First-principles data

m-phase HfO₂ (P21/c) containing scandium at 6.25% and phosphorus at 6.25% of all cations, stress-free, one quasi-random Hf28Sc2P2O64 cell; r²SCAN+rVV10; CN_eff(Sc): 5.6; average length of bonds to Sc: 2.098 Å; CN_eff(Hf): 6.5; average length of bonds to Hf: 2.116 Å; CN_eff(P): 4.0; average length of bonds to P: 1.555 Å